DFT results

r²SCAN run on intermetallic Hf2CoAu in P2_1/m finished: electronic DOS in a window of about ±0.2 eV centered on the Fermi energy = 0.550 states/eV per atom
SOGGA run on nickel arsenide (Ni2As) in Fm-3m finished: formation energy per atom = -0.24 eV atom⁻¹
GGA-PBEsol run on B2 RhAl in Pm-3m, Nb substituting for Al, 1 in 16 finished: substitution energy E_sub = 2.17 eV
optPBE-vdW run on GaIn2Sb3Te9 in Cm (remark: doubtful: it includes the strain energy of another functional's geometry) finished: formation energy per atom = -0.16 eV atom⁻¹
MS-PBEl run on L12 Al3Ti in Pm-3m, Au-on-Al substitution, 1 out of 24 finished: electronic DOS in a window of about ±0.4 eV centered on the Fermi energy = 0.490 states/eV per atom
GGA-PBEsol run on strontium copper oxide (SrCuO2) in Cmmm finished: electronic DOS in a window of about ±0.4 eV centered on the Fermi energy = 0.210 states/eV per atom, Voigt–Reuss–Hill shear modulus = 71.01 GPa, modulus of elasticity (Hill average) = 178.6 GPa, Poisson's ratio (Voigt–Reuss–Hill average) = 0.258, aggregate compressional wave velocity V_P = 6.081 km/s, polycrystalline transverse sound velocity = 3.474 km/s
r²SCAN run on hexagonal Si2W, S-on-Si substitution, 5.56% S doping finished: unit cell dimension a = 4.585 Å, length of lattice vector c = 6.650 Å, ⟨d⟩ from the doped site to its 10 NNs = 2.645 Å, lattice volume change on a per-atom basis = 0.855 %
MACE-MPA-0 (machine-learned potential) run on zirconium platinum nickel germanide (Zr3Pt2NiGe3) in Imm2 finished: elastic-constant Debye temperature T_D = 322.3 K
OFR2 run on intermetallic WCrFeAl in F-43m, neutral Al-on-W antisite defect, 32-atom host supercell finished: electronic DOS in a window of about ±0.4 eV centered on the Fermi energy = 0.732 states/eV per atom, spin polarisation of the electronic states near the Fermi level = -65.29 %, M_tot per cell = 10.96 μB, highest spin magnetic moment among all atomic sites = 1.806 μB
DFT-LDA run on CMoNTi in P-3m1, neutral Ti-on-Mo antisite defect, 32-atom host supercell finished: electronic DOS in a window of about ±0.4 eV centered on the Fermi energy = 0.498 states/eV per atom
r²SCAN run on CdSnGePAs in P1 finished: electronic DOS in a window of about ±0.4 eV centered on the Fermi energy = 0.078 states/eV per atom
HISS run on ordered Sn0.5Ge0.5Te in Cm, (0 1 0) slab, d_slab = 8.6 Å finished: ionisation energy = 4.86 eV
r²SCAN run on niobium selenide (NbSe2) in P6_3/mmc finished: electronic DOS in a window of about ±0.4 eV centered on the Fermi energy = 0.605 states/eV per atom
r²SCAN run on scandium silver selenide (ScAgSe2) in P-42_1m, As-on-Se substitution, 1 out of 16 finished: unit cell dimension a = 6.614 Å, length of lattice vector c = 4.006 Å, ⟨d⟩ from the doped site to its 5 NNs = 2.659 Å, lattice volume change on a per-atom basis = -0.096 %
DFT-LDA run on hafnium tantalum nickel silicide (HfTaNiSi2) in C2/m, (0 1 0) slab, d_slab = 3.8 Å (remark: doubtful: it includes the strain energy of another functional's geometry) finished: surface energy σ = 2.80 J/m²
r2SCAN+rVV10 run on indium chromium oxide (InCrO3) in R-3, (10-11) slab, d_slab = 8.6 Å (remark: doubtful: it includes the strain energy of another functional's geometry) finished: surface energy σ = 2.07 J/m²
PET-OMat-S (machine-learned potential) run on ZrNiZn3 in P21/m finished: Voigt–Reuss–Hill shear modulus = 35.22 GPa, modulus of elasticity (Hill average) = 95.15 GPa, Poisson's ratio (Voigt–Reuss–Hill average) = 0.351, aggregate compressional wave velocity V_P = 4.521 km/s, polycrystalline transverse sound velocity = 2.167 km/s, elastic-constant Debye temperature T_D = 292.1 K
BEEF-vdW run on hafnium selenide (Hf5Se4) in I4/m, Br-on-Se substitution, 1 out of 12 (remark: doubtful: it includes the strain energy of another functional's geometry) finished: substitution energy E_sub = 1.30 eV
r²SCAN run on intermetallic V2MoMn in Fm-3m, Fe-on-Mn substitution, 1 out of 8 finished: unit cell dimension a = 5.918 Å, ⟨d⟩ from the doped site to its 8 NNs = 2.567 Å, lattice volume change on a per-atom basis = -0.130 %
r²SCAN run on intermetallic WRu2Zn in Fm-3m finished: electronic DOS in a window of about ±0.2 eV centered on the Fermi energy = 0.119 states/eV per atom
GGA-PBEsol run on intermetallic Hf2AgCu in P4mm, (1 1 0) slab, d_slab = 9.4 Å finished: electronic DOS in a window of about ±0.2 eV centered on the Fermi energy = 0.626 states/eV per atom
r2SCAN+SOC run on GaMgNO in Pca2_1, (1 0 0) slab, d_slab = 14.0 Å finished: electron affinity (EA) = 3.05 eV
r²SCAN run on In4AsNSb2 in Pm finished: volumetric mass density = 5.941 g/cm^3, mean nearest-neighbour distance = 2.465 Å, unit cell dimension a = 7.004 Å, cell length b = 4.236 Å, length of lattice vector c = 7.460 Å, β angle of the conventional unit cell = 90.56 degrees
r²SCAN run on La2InGa in Fm-3m, (110) surface, 8.1 Å film finished: work function Φ = 3.38 eV